DFT results

formula  space group  method  remark  result
BeAlGaTe₃Se  #1  PBEsol+D3  -  electron effective mass m* 0.23 mₑ
Sr₂Pd₃In  #166  MACE-MPA-0 (machine-learned potential)  without LO-TO splitting  highest Γ-point phonon frequency 186 cm-1
MgZnS₂  #160  WC  -  enthalpy of formation -1.12 eV per atom
Sn₂NbTe₂  #139  PBEsol+DMFT  -  max. long-lived d moment (PM state) 0.156 μB; maximum short-time (τ = 0) d-shell moment 1.807 μB; ratio of the quasiparticle effective mass to the band mass 1.070
BaY₂O₄  #227  MACE-MPA-0 (machine-learned potential)  -  longitudinal sound speed in the polycrystalline material 5.403 km s⁻¹; shear sound speed (polycrystalline) 2.587 km s⁻¹; Debye temperature (elastic) 330.1 K
Sr₂SnSe₃  #164  DFT (PBEsol)  doubtful  mean electronic dielectric constant ε_∞ 7.926; directionally averaged long-wavelength refractive index 2.815
Co₂RuSi₂  #139  hybrid DFT (HSE06)  -  elastic modulus C33 344.4 GPa; elastic modulus C44 32.86 GPa; isotropic Poisson ratio (VRH) 0.404; longitudinal sound speed in the polycrystalline material 6.176 km s⁻¹; shear sound speed (polycrystalline) 2.485 km s⁻¹; Debye temperature (elastic) 367.1 K
Ni₂Ga₂Si  #164  DFT-LDA  without LO-TO splitting  highest Γ-point phonon frequency 350 cm-1